Computed values

trigonal CsKGe2Sb2 [P3m1, #156] was studied in PBEsol, where its wavenumber of the lowest-lying optical phonon at the Brillouin zone centre (negative if imaginary) equals 36.54 1/cm, its absorption edge at α = 10 μm⁻¹ equals 1.381 eV, its reflectance R at λ = 589 nm equals 42.12 %, its n at 589 nm equals 4.230, its extinction coefficient κ (λ = 589 nm) equals 1.371 and its n at 193 nm equals 0.886.
Within MACE-MPA-0 (machine-learned potential), tetragonal MnInAl2 [I4/mmm, #139] is found to have a wavenumber of the lowest-lying optical phonon at the Brillouin zone centre (negative if imaginary) of 82.61 1/cm.
Within PET-MAD-S 1.6 (machine-learned potential), HfRu4Ge3 [Pmmm] is found to have a wavenumber of the lowest-lying optical phonon at the Brillouin zone centre (negative if imaginary) of 64.49 1/cm.
Within HSE06, TaIr2Co [Ama2] is found to have a wavenumber of the lowest-lying optical phonon at the Brillouin zone centre (negative if imaginary) of 99.08 1/cm.
Within MACE-MPA-0 (machine-learned potential), monoclinic ordered Hf0.25Ti0.75Se2 [C2/m, #12] is found to have a wavenumber of the lowest-lying optical phonon at the Brillouin zone centre (negative if imaginary) of 41.31 1/cm.
Within r2SCAN, ZrCo5 [F-43m] is found to have a wavenumber of the lowest-lying optical phonon at the Brillouin zone centre (negative if imaginary) of 134.7 1/cm.
Within PBEsol, Nb3MoC4 [R-3m] is found to have a wavenumber of the lowest-lying optical phonon at the Brillouin zone centre (negative if imaginary) of 92.64 1/cm.
Within r2SCAN, an ultrathin sheet of cesium monoxide is found to have a wavenumber of the lowest-lying optical phonon at the Brillouin zone centre (negative if imaginary) of 50.91 1/cm.
Within PBEsol, tetragonal NaMg2AlSe4 [I-42m, #121] is found to have a wavenumber of the lowest-lying optical phonon at the Brillouin zone centre (negative if imaginary) of 63.62 1/cm.
Within PET-MAD-S 1.6 (machine-learned potential), monoclinic RbKCu4Cl4I2 [Pm, #6] is found to have a wavenumber of the lowest-lying optical phonon at the Brillouin zone centre (negative if imaginary) of 38.22 1/cm.
Ba2IrC6 [Fm-3m] was studied in MACE-MPA-0 (machine-learned potential), where its wavenumber of the lowest-lying optical phonon at the Brillouin zone centre (negative if imaginary) equals -85.42 1/cm.
rhombohedral Sc2InTe [R-3m, #166] was studied in MACE-MPA-0 (machine-learned potential), where its wavenumber of the lowest-lying optical phonon at the Brillouin zone centre (negative if imaginary) equals 97.66 1/cm.
Within PET-OMat-S (machine-learned potential), monoclinic Sc6Ru3Zn3BC2 [C2/m, #12] is found to have a wavenumber of the lowest-lying optical phonon at the Brillouin zone centre (negative if imaginary) of -42.23 1/cm.
hexagonal BaHSeBr [P63mc, #186] was studied in N12, where its wavenumber of the lowest-lying optical phonon at the Brillouin zone centre (negative if imaginary) equals 27.02 1/cm, its mean clamped-ion dielectric constant equals 3.421, its static refractive index n(0) averaged over directions equals 1.850 and its linear birefringence (e-ray index minus o-ray index) equals -0.100.
BeCd2SSe2 [Imm2] was studied in PET-OMAD-S (machine-learned potential), where its wavenumber of the lowest-lying optical phonon at the Brillouin zone centre (negative if imaginary) equals 38.63 1/cm.
orthorhombic CrCo2B4 [Immm, #71] was studied in PET-OMat-S (machine-learned potential), where its wavenumber of the lowest-lying optical phonon at the Brillouin zone centre (negative if imaginary) equals 181.1 1/cm.
Within PET-OMAD-S (machine-learned potential), tetragonal Sc2PdCu [P4/mmm, #123] is found to have a wavenumber of the lowest-lying optical phonon at the Brillouin zone centre (negative if imaginary) of 110.9 1/cm.
tetragonal Zn8Ag [I4/mmm, #139] was studied in PET-OMAD-S (machine-learned potential), where its wavenumber of the lowest-lying optical phonon at the Brillouin zone centre (negative if imaginary) equals 77.24 1/cm.
Within r2SCAN, hexagonal LaGa2 [P6/mmm, #191] ([1-100] axis strained uniaxially by -1%) is found to have a wavenumber of the lowest-lying optical phonon at the Brillouin zone centre (negative if imaginary) of 59.85 1/cm.
SrFe2HfO6 [P-6m2] was studied in PET-OMat-S (machine-learned potential), where its wavenumber of the lowest-lying optical phonon at the Brillouin zone centre (negative if imaginary) equals -266.2 1/cm.
SrPdH6 [R-3m] was studied in PBEsol, where its wavenumber of the lowest-lying optical phonon at the Brillouin zone centre (negative if imaginary) equals 93.30 1/cm, its mean clamped-ion dielectric constant equals 5.958, its absorption edge at α = 10 μm⁻¹ equals 2.336 eV, its reflectance R at λ = 589 nm equals 27.43 %, its n at 589 nm equals 3.200 and its extinction coefficient κ (λ = 589 nm) equals 0.017.
Mg2PAs3 [Cmc21] was studied in PBEsol, where its wavenumber of the lowest-lying optical phonon at the Brillouin zone centre (negative if imaginary) equals 33.79 1/cm.
Within PBEsol, hexagonal BaGe5 [P6/mmm, #191] is found to have a wavenumber of the lowest-lying optical phonon at the Brillouin zone centre (negative if imaginary) of 49.66 1/cm.
monoclinic SrScFe4Ge4 [C2/m, #12] was studied in MACE-MPA-0 (machine-learned potential), where its wavenumber of the lowest-lying optical phonon at the Brillouin zone centre (negative if imaginary) equals 39.07 1/cm.
Within SOGGA, trigonal In2Al4As5P [P3m1, #156] is found to have a wavenumber of the lowest-lying optical phonon at the Brillouin zone centre (negative if imaginary) of 31.28 1/cm.
Within EAM (force field), monoclinic PdFe4 [C2/m, #12] is found to have a wavenumber of the lowest-lying optical phonon at the Brillouin zone centre (negative if imaginary) of 160.2 1/cm.
Within PBEsol, Cd3SSeTe [Imm2] is found to have a wavenumber of the lowest-lying optical phonon at the Brillouin zone centre (negative if imaginary) of 32.24 1/cm.
tetragonal RuCu5 [P4/mmm, #123] was studied in PET-OMAD-S (machine-learned potential), where its wavenumber of the lowest-lying optical phonon at the Brillouin zone centre (negative if imaginary) equals 80.34 1/cm.
Within r2SCAN, monoclinic PtCu5 [P2/m, #10] is found to have a wavenumber of the lowest-lying optical phonon at the Brillouin zone centre (negative if imaginary) of 75.32 1/cm.
Within PET-OMat-S (machine-learned potential), monoclinic InAg2Sb [P21/m, #11] is found to have a wavenumber of the lowest-lying optical phonon at the Brillouin zone centre (negative if imaginary) of 30.42 1/cm.
Within BEEF-vdW, CsZnP [P-6m2] is found to have a wavenumber of the lowest-lying optical phonon at the Brillouin zone centre (negative if imaginary) of 65.98 1/cm.
tetragonal RuCu4Ag4 [I4/mmm, #139] was studied in PET-OMat-S (machine-learned potential), where its wavenumber of the lowest-lying optical phonon at the Brillouin zone centre (negative if imaginary) equals 69.32 1/cm.